formula  symmetry  case  method  remark  result
Zn-doped GaN (P63mc, 1.39% of Ga sites substituted, 6.1×10²⁰ cm⁻³)  -  periodic dopants in the neutral charge state, lattice vectors of the r2SCAN-relaxed undoped host, spin-orbit effects omitted  LAK on r²SCAN geometries  not checked against measurements  doping-induced valence band edge shift (aligned at the host cores) 0.101 eV; spectral weight PKm(k) of the valence band edge state 78 %; Zn contribution to the valence band maximum 4.7 %; ΔEC on doping (host-core aligned) 0.035 eV; Bloch spectral weight of the CB edge 100 %; Zn share of the CB edge 0.4 %
polar orthorhombic (Pca21) HfO2 with Ce on 6.25% of the cation sites  -  (111) film at +1% biaxial strain, one quasi-random Hf30Ce2O64 cell  r²SCAN+rVV10  -  volume per cation site 34.03 Å3; average anion off-centring along the polar direction, relative to the fluorite sites 0.271 angstrom; mean in-plane stress (tensile positive) 4.0 GPa
a-HfO2 with OH coverage of 6.7 nm⁻²  -  C atom (bonded to 3 F and C; C-F 1.33 to 1.35 Å, C-C 1.54 Å) of intact adsorbed hexafluoroacetylacetone (enol), 0.84 nm⁻² coverage  HSE06 ΔSCF on r²SCAN+rVV10 geometries  its lab check passed, but had no case like this; one small patch, and a learned potential made the glass; at best metastable, as a reacted form is lower; a bond of the surface opens  C 1s BE (vs. E_vac of the adsorbate-free surface, one-point calibration to experiment) 297.41 eV
GaTe/α-In2Se3 heterostructure (GaSe-type monolayer on polar monolayer)  -  1×1 on 1×1 cells, the polar layer strained to fit, the polar layer's dipole away from GaSe-type GaTe, which lies on its sixfold side  optB86b-vdW  not checked against measurements  valence band edge of GaSe-type GaTe relative to the vacuum below the polar layer -4.580 eV; conduction band edge of GaSe-type GaTe relative to the vacuum below the polar layer -3.095 eV
diamond cubic Si  -  F–Zn defect pair (F_i–Zn_Si), charge state -1, C1 symmetry  RPBE at r²SCAN's lattice  -  bond length r(F–Si) at the defect centre (64-site cell, one-point Brillouin-zone sampling) 1.661 angstrom
dissociation of adsorbed PH into adsorbed H and P on Co(0001)  -  -  RPBE//rev-vdW-DF2  not checked against measurements  energy of reaction with all species adsorbed separately -0.48 eV
isolated O⁰–Pt⁰ atom pair  -  lowest-lying state found, central collision (b = 0), energy in the centre-of-mass frame  scalar-relativistic CCSD(T)  not checked against measurements  distance of closest approach at 300 eV 0.689 angstrom; distance of closest approach at 1000 eV 0.4899 angstrom; distance of closest approach at 3000 eV 0.3316 angstrom
gas-phase dissociative electron attachment e⁻ + PhPO3H2 → C6H6O2P⁻ (SMILES O=[P](O)c1ccccc1) + OH  -  parent molecule: phenylphosphonic acid  B2GP-PLYP-D3(BJ)//ωB97X-D3(BJ)  not checked against measurements  thermodynamic threshold (T = 0 K) 2.94 eV
CaGe2Pt  Immm  structure optimized with r2SCAN, axes chosen so that c > b > a  HSE06 + Boltzmann transport with a constant mean free path  the same calculation in r2SCAN missed its lab check; a component's sign depends on the scattering that is assumed; so anisotropic that a polycrystal's value can lie far from the mean  low-field ordinary Hall constant at 295 K for a field applied along the a direction (positive if hole-like) -3.20 ×10⁻¹⁰ m³/C; initial slope dρ_H/dB of the ordinary Hall resistivity for B ∥ b at 295 K (negative if electron-like) 1.32 ×10⁻¹⁰ m³/C; normal Hall coefficient at 295 K in a weak magnetic field parallel to c (negative for n-type conduction) 0.980 ×10⁻¹⁰ m³/C; directional mean of the ordinary Hall coefficient for ωcτ ≪ 1 at 295 K (RH < 0 for electrons) -0.299 ×10⁻¹⁰ m³/C
aqueous GeF3-SiH3 + F⁻ reaction (Ge–Si cleavage, SiGe cluster model)  -  1 M etchant, 3 more waters treated explicitly, associative channel  PBE0-D3(BJ)/SMD//B3LYP-D4  this method missed its lab check; ωB97M-V's barriers for Ge and SiGe are far above those from measured etch rates  ΔG‡(25 °C, largest rise from reactants or any earlier minimum) 150.0 kJ/mol; log10(k_Eyring/s⁻¹) per bond at 25 °C with 1 mol/L etchant -13.5
a-InGaZnO4 obtained at a quenching rate of 270 K ps⁻¹  -  O atom (neighbours Ga at 1.82 Å (which has 3 O), Ga at 1.82 Å (5 O), In at 2.54 Å (6 O); 2.67 Å from the defect) at an O vacancy holding one H (charge -1; as H on metal; the missing O was bonded to 1 In and 2 Ga; nearest metals Ga at 1.7 Å, Ga at 1.8 Å, In at 2.5 Å, Ga at 3.4 Å and Zn at 3.4 Å)  DFT (r2SCAN)  not checked against measurements; a learned potential made the glass; metals trap two of the electrons, and in HSE06 such forms are almost never as stable as charge +1; includes a lasting rearrangement of the glass; without the cell's charged background, about 0.2 eV higher per unit of positive charge; with the core hole its sign may differ  initial-state O 1s core-level binding energy shift relative to the O average in the defect-free film -0.32 eV; ΔEB(O 1s, initial state) with respect to the same site in the defect-free cell -0.52 eV
freestanding anatase (I41/amd) TiO2 (101) slab with 4 cation layers  -  2×1 cell, with 2 × (O replaced by 2 F) on each face per 39 Å² cell  one-shot HSE06 on r²SCAN+rVV10 orbitals and geometries  this method missed its lab check; the k-mesh can miss a band edge  ionization energy from the bulk VBM averaged over both surfaces 10.24 eV